DFT results

Calculations on the 180° DW on (100) in o-ZrO2 (Pca21) (with the tetragonal pattern reversed and the polar layers in register, at -2% biaxial strain across the polar axis) with r²SCAN+rVV10 yield a mean Zr bond length in the bulk-like region of a domain of 2.143 angstrom, a mean bond distance around Zr atoms at the domain wall of 2.154 angstrom and a mean bond length about Zr atoms at the energy maximum along the wall-migration path of 2.145 angstrom.